PBEsol+D3(BJ) predicts that AlIn2P2Sb(100) (Imm2) (4.2 Å film) (remark: doubtful: it includes the strain energy of another functional's geometry) has a surface energy of 0.78 J m⁻².

PET-OMat-S (machine-learned potential) predicts that Al2GaInSb4 (Pm) has an E_form of -0.12 eV atom⁻¹.

r2SCAN+D3(BJ) predicts that an aluminum dopant on a germanium site (site 1 of 7) in C4Ge7Sn (Cm) (1 in 21) has a density of states within about 0.4 eV of the Fermi energy of 0.080 states/eV per atom.

PBEsol predicts that Pb substituting for Ag in AgHF2 (R-3m) (1 in 8) has a substitutional energy of -1.13 eV.

HSE03 predicts that Pb4S2SnTe3(11-20) (R-3m) (8.8 Å film) has a calculated bandgap of 1.40 eV.

PBEsol predicts that a silicon dopant on an aluminum site (site 1 of 3) in Al3As4Ga (R3m) (16.7% Si) has a calculated energy gap between occupied and unoccupied states of 0.000 eV.

PBE+D3(BJ) predicts that Sn substituting for Al in AlBNP (P-6m2) (25% Sn) has a lattice parameter a of 3.197 Å, a unit-cell edge length c of 6.319 Å, an average distance from the impurity site to the 3 nearest atoms of 2.012 Å and a per-atom volume change ΔV/V0 of -0.429 %.

PET-OMAD-S (machine-learned potential) predicts that CdHg3Te4 (P-43m) has a B0 of 38 GPa.

PBEsol predicts that a slab model of the (110) surface of tantalum (about 14 Å thick, with Au for the outermost Ta) has a calculated bandgap of 0.00 eV.

PBEsol gives trirutile zinc antimonate(100) (4.7 Å film) a surface energy of 1.12 J m⁻².

EAM (force field) predicts that TaTi2W3(11-20) (P3m1) (9.0 Å film) has a surface energy of 1.97 J m⁻².

PET-MAD-S 1.6 (machine-learned potential) gives the (001) surface of W2MoSi6 (C222) (19.9 Å film) a surface energy of 1.87 J m⁻².